Calculated properties

| Formula | Space group | System | Theory | Result |
|---|---|---|---|---|
| WSeTe | P-3m1, no. 164 | - | GLLB-SC | calculated bandgap 1.05 eV |
| Pd2BiSb(11-20) | P-6m2, no. 187 | 4.2 Å film | PBE | E_surf 0.51 J/m² |